First-principles data

Q: What does HSE06 give for a H interstitial neighboring a Sn substitutional on Hf (H_i–Sn_Hf) in baddeleyite-type hafnia (total magnetization (μB): 1 for q = 0, 0 for q = -1, metastable minimum for q = 0) (remark: one charge is never the lowest (negative U); it has rearranged away from the named sites)?
A: The E(0/-) - E_VBM is 2.62 eV and the E_CBM - E(0/-) is 3.10 eV.

Q: What does HSE06 ΔSCF on r²SCAN+rVV10 geometries give for a C atom (bonded to 3 H and C; one of 4 alike) of intact adsorbed Hf(NEtMe)4 on OH/H-terminated Si(100)-(2×1) (one of each per dimer, all OH on the same side of the dimer row) (surface coverage 0.42 nm⁻²) (remark: not checked against measurements; the surface is metastable, as it has a lower form; at best metastable, as a reacted form is lower)?
A: The carbon 1s core-electron binding energy shift (ΔCEBE) from the C site with 3 H and one C as bonded neighbours in an isolated TEMAH molecule is -0.64 eV.

Q: What does HSE06 ΔSCF on r²SCAN+rVV10 geometries give for a Ta atom (bonded to 5 Cl, and to Ge of the surface) of intact adsorbed TaCl5 on clean, dimerized Si0.5Ge0.5(100) with p(2x2) dimer buckling (surface coverage 0.82 nm⁻²) (remark: its lab check passed, but had no case like this; one random arrangement of the alloy; partly dissociated, with a bond stretched by over 18%; its calibration, in a metal, may not carry over; less sure, as electrons probably drifted into a level that the hole pulls down; less sure for a transition metal in a compound)?
A: The Ta 4f7/2 core-level binding energy (CLBE, from the surface's pre-adsorption vacuum level, aligned to one measured peak) is 30.77 eV.

Task: estimate the r²SCAN-D4//ωB97X-D3(BJ) result for the gas-phase reaction MoCl5 + cyclo[OSiH2OSiH2OSiH2OSiH2] → Mo(OSiH2OSiH2OSiH2OSiH2Cl)Cl4 (second reactant: a molecular model of a siloxane ring of four Si; surface modeled: silica) (remark: not checked against measurements; the new group bends back onto the metal, which a surface may not allow).
Answer: enthalpy change of the reaction at 298 K -37.5 kJ mol⁻¹

Task: estimate the r²SCAN result for an In atom (bonded to 5 O; 2.59 Å from the defect) at interstitial H (charge -1; as a hydroxyl; nearest metals In at 2.6 Å, In at 2.6 Å, Zn at 2.8 Å, In at 2.9 Å and Zn at 3.1 Å) in amorphous multicomponent oxide with In, Ga and Zn cations in a mole ratio of 2:1:2 (remark: not checked against measurements; a learned potential made the glass; it may ionize in a larger cell; metals trap two of the electrons, and in HSE06 such forms are almost never as stable as charge +1; without the cell's charged background, about 0.2 eV higher per unit of positive charge; with the core hole its sign may differ).
Answer: initial-state ΔBE(In 1s) vs. the In mean in the defect-free film -0.09 eV and initial-state contribution to the In 1s binding energy shift, referenced to the same atom with no defect present 0.12 eV

Q: What does r²SCAN give for an Os substitutional on Ti (Os_Ti) in rutile titanium dioxide (charge state +4)?
A: The mean Bader charge per atom for 4 O atoms lying 1.8 Å from the defect center is -0.95 e, the mean Bader charge per atom for 2 O atoms lying 1.9 Å from the defect center is -1.01 e, the mean Bader charge per atom for 2 Ti atoms lying 3.1 Å from the defect center is 2.31 e, the mean Bader charge per atom for 7 O atoms lying 3.5 Å from the defect center is -1.15 e, the Bader charge on a single Ti atom at 3.7 Å from the defect centre is 2.34 e and the mean Bader charge per atom for 2 O atoms lying 4.6 Å from the defect center is -1.13 e.

Q: What does r²SCAN+rVV10 give for the W adatom on pseudomorphic 2 ML Mo/Ta(110) (remark: this method missed its lab check on metal adatoms; the added element's arrangement is assumed)?
A: The adsorption energy relative to the free atom (negative = bound) is -6.344 eV.

Q: What does RPBE give for the Si→W substitution at the coincident-site-lattice interface of C54 TiSi2(001) and Ru(0001) (one impurity atom per 0.79 nm², supercell of 1:3 surface unit cells, 29.9° in-plane rotation, 2% and 1.4% strain applied to ruthenium, indexed with a < b < c) (remark: the same calculation in r2SCAN missed its lab check; an idealized interface, with no sites tried inside the Ru; the conductor would break within itself first)?
A: The Rice-Wang ΔW_sep per solute, solute retained on the cleaved TiSi2 surface (< 0 embrittling) is -0.74 eV.

Q: What does PBEsol on HSE06 geometries give for Ge on Si's site next to Sn on Si's site in alpha-quartz SiO2 in P3221 (charge -1, spin 1/2, about C1 symmetry, nucleus: O with 1 Si at 1.59 Å and 1 Sn at 2.02 Å, 2.02 Å from the atom with the most spin) (remark: a lower, rearranged state exists)?
A: The isotropic hyperfine interaction with the oxygen-17 nucleus is -110 MHz, the anisotropic part b of the ¹⁷O hyperfine interaction (A∥ = a_iso + 2b) is -24.0 MHz and the Voronoi spin population of the atom is 0.158 electrons.

Task: estimate the r²SCAN result for the recoil ejection of Mg from the surface of bare MgO(100) (kick 25° from the outward normal at a random open azimuth to the Mg atom, which has 5 Mg-O bonds to the surface and lies 0.04 Å below the highest atom, 1.41 nm² cell at 0 K).
Answer: mean d_Mg-O to the surface prior to the kick 2.10 Å, QTAIM charge of the kicked Mg atom prior to the kick 1.67 e and average Bader charge on the bonded O neighbours prior to recoil -1.67 e

Q: What does PBEsol ΔSCF on r²SCAN+rVV10 geometries give for a Si atom (in SiH2; bonded to 2 H, and to 2 O of the surface) of reacted SiH2Cl2 (split into SiH2 (on O) and 2 × Cl (on Ga)) on beta-Ga2O3 (010) (clean surface) (surface coverage 0.73 nm⁻²) (remark: not checked against measurements; the surface is metastable, as it has a lower form; other products may be lower)?
A: The Si 2p3/2 binding energy shift with respect to Si bound to 2 H and 2 Cl atoms in gaseous SiH2Cl2 is -0.97 eV.

Task: estimate the r²SCAN on r²SCAN+rVV10 geometries result for a Cl atom (bonded to B; one of 3 alike) of intact adsorbed BCl3 on amorphous Si3N4 slab with 4.3 F/nm² and 4.3 NH/nm² on its surface (surface coverage 0.86 nm⁻²) (remark: one small patch, and a learned potential made the glass; the surface is metastable, as it has a lower form).
Answer: initial-state Bader charge of Cl (no core hole) -0.72 e, Bader charge of Cl with the core hole (hole charge included) 0.04 e, extra electrons in the adsorbate's Bader volumes with the core hole relative to the ground state (overestimate of charge transfer) 0.12 and difference between the highest and lowest initial-state Cl 2p3/2 shifts of like atoms 0.39 eV